When HfTi2ZrO8 in P422 is calculated with DFT-PBEsol (remark: doubtful: the cell and its end members may not have kept one structure), the mixing enthalpy with respect to P-42m Hf₃ZrO₈ and P-42m Ti₃ZrO₈ is -43.93 meV atom⁻¹.